Crystal  Symmetry  System  Theory  Remark  γ_surf [J/m²]
rhombohedral CaScTaNbO3N3  R3, rhombohedral  (10-11) surface  r²SCAN  -  1.6
orthorhombic KTlRe2O8  Pmn21, orthorhombic  (111) surface  r²SCAN  -  0.2
Y3Ta3OsIr4PtSb6  Pmm2  (100) surface  r²SCAN  may be polar  1.6
orthorhombic Cs3NbTe4  Pnma, orthorhombic  (110) surface  r2SCAN+rVV10  -  0.2
monoclinic Zn2Sn2As3P  C2, monoclinic  (001) surface  r2SCAN+rVV10  -  0.8
tetragonal Hf2Ni  I4/mcm, tetragonal  (100) surface, spin-restricted  r²SCAN  -  2.1
orthorhombic RbPrCdSe3  Cmcm, orthorhombic  (011) surface  r2SCAN+rVV10  -  0.5
Sb12SiO20  I-4  (112) surface  r²SCAN  perhaps lowered by a distortion  0.3
hexagonal Li2In3Ge3  P63cm, hexagonal  (10-13) surface  GGA-PBEsol  -  0.7
NaCoPtO4  Imma  (121) surface, no spin  r²SCAN  may be polar  1.4
SrPt2Si  R-3m  (10-14) surface  r²SCAN  -  0.9
orthorhombic MnFeNi2B4  Imm2, orthorhombic  (110) surface  r²SCAN  -  2.0
tetragonal FeAl  P4/mmm, tetragonal  (110) surface  r²SCAN  -  1.8
monoclinic Ir4Si5  P21/m, monoclinic  (100) surface  r²SCAN  -  2.1
orthorhombic NaAl(CN2)2  Pnnm, orthorhombic  (001) surface  r²SCAN  -  0.3
monoclinic ordered Sn0.5Ge0.5S  P21/m, monoclinic  (100) surface  r2SCAN+rVV10  -  0.2